{"formula": "Ag5CuSn2", "sg": "Pm", "case": "-0.5% uniaxial strain along [001]", "xc": "DFT (PBEsol)", "volume [Å³/atom]": 17}